First-principles data

Within r2SCAN, an unsupported nanowire of diameter 0.97 nm with its axis along [0001], made of Pt$_{2}$Al$_{3}$ (P$\bar{3}$m1) (24 atoms per unit cell, composition Al$_{14}$Pt$_{10}$, T = 300 K, transport along the wire axis) (remark: not checked against measurements) is found to have a ballistic conductance (Fermi level shifted by -0.2 eV) of 5.98 G₀, a ballistic conductance (Fermi level shifted by -0.1 eV) of 6.11 G₀, a ballistic conductance (Fermi level shifted by +0.1 eV) of 4.23 G₀ and a ballistic conductance (Fermi level shifted by +0.2 eV) of 4.40 G₀.
An unsupported nanowire of diameter 0.45 nm with its axis along [100], made of titanium disilicide (TiSi$_{2}$) (Cmcm) (4 atoms per unit cell, composition TiSi$_{3}$, T = 300 K, transport along the wire axis) was studied in r2SCAN (remark: not checked against measurements; partly reconstructed from the ideal cut; magnetic here, unlike the bulk, perhaps spuriously), where its ballistic conductance (Fermi level shifted by -0.2 eV) equals 0.838 G₀, its ballistic conductance (Fermi level shifted by -0.1 eV) equals 1.19 G₀, its ballistic conductance (Fermi level shifted by +0.1 eV) equals 1.89 G₀ and its ballistic conductance (Fermi level shifted by +0.2 eV) equals 2.26 G₀.
Within RPBE on rescaled r2SCAN geometries, an unsupported nanowire of diameter 1.17 nm with its axis along [100], made of platinum silicide (PtSi) (Pnma) (40 atoms per unit cell, composition Pt$_{20}$Si$_{20}$, T = 300 K, transport along the wire axis) (remark: not checked against measurements; partly reconstructed from the ideal cut) is found to have a ballistic conductance of 4.81 G₀, a ballistic conductance per cross-sectional area of 0.339 ×10¹⁵ S/m², a ratio to the bulk's ballistic conductance per area of 0.782 and a ratio to the bulk's conductivity (at the same constant relaxation time) of 0.344.
Within RPBE on rescaled r2SCAN geometries, an unsupported nanowire of diameter 1.14 nm with its axis along [110], made of platinum dialuminide (PtAl$_{2}$) (Fm$\bar{3}$m) (25 atoms per unit cell, composition Al$_{16}$Pt$_{9}$, T = 300 K, transport along the wire axis) (remark: not checked against measurements) is found to have a ballistic conductance of 8.35 G₀, a ballistic conductance per cross-sectional area of 0.615 ×10¹⁵ S/m², a ratio to the bulk's ballistic conductance per area of 0.710 and a ratio to the bulk's conductivity (at the same constant relaxation time) of 0.426.